Computed values

We ran PBEsol on Be3HgSe4 (space group P-43m) and found that its electron effective mass is 0.14 m_e.
When a 2D sheet of CaOCl (space group No. 12) (2 ML) is calculated with r2SCAN+D3(BJ), the electron affinity is 4.19 eV.
When Nb substituting for Cr in ScAgH4Cr2O10 (space group P-1) (1 in 6) is calculated with HSE06 (remark: doubtful), the computed widest gap near the Fermi level is 1.633 eV.
When neutral Si on the Cu site (SiCu) in CuTbSi (space group No. 194) (24-atom simulation cell, with respect to the elemental phases) is calculated with PBEsol, the formation energy is -0.41 eV.
We ran rSCAN on a Nb-on-Ti substitution (NbTi) (15-fold site) in D88 Ti5Si3 (doped with 10% niobium) and found that its density of states within about 0.4 eV of the Fermi level is 0.708 states/eV per atom.
We ran PBEsol on a Sb-on-Si substitution (SbSi) in CaSrSiO4 (space group No. 11) (on 1 of 4 sublattice sites) and found that its net spin moment of the cell is 1 μB and its largest spin moment on one atom is 0.214 μB.
We ran HISS on ZnAuPdNi (space group No. 47) (remark: doubtful: the cell isn't fully relaxed) and found that its longitudinal speed of sound in a polycrystal is 4.327 km/s, its transverse speed of sound in a polycrystal is 2.294 km/s and its elastic Debye temperature is 312.7 K.
When a (100) slab of AgCeSi2 (space group No. 63) (slab thickness = 8.3 Å) is calculated with PBEsol, the mean distance to the nearest neighbour is 2.535 Å, the distance between the film's outermost nuclei is 6.359 Å and the shortest distance between two atoms is 2.307 Å.
We ran HISS on a 2D sheet of CrSCl (space group No. 156) (3 ML) (remark: doubtful) and found that its electron affinity is 6.51 eV.
When Sn substituting for Zr in reidite (ZrSiO4) (space group I41/a) (1 in 8) is calculated with MACE-MPA-0 (machine-learned potential), the substitution energy is 6.23 eV.
When a neutral Br vacancy in Bi3O4Br (space group P4/mmm) (32-atom cell, from the pure elements) is calculated with MACE-MPA-0+D3(BJ) (machine-learned potential), the formation energy is 2.77 eV.
When InMgCsAs2 (space group No. 12) is calculated with r²SCAN, the computed widest gap near the Fermi level is 1.072 eV and the computed gap between filled and empty levels is 1.072 eV.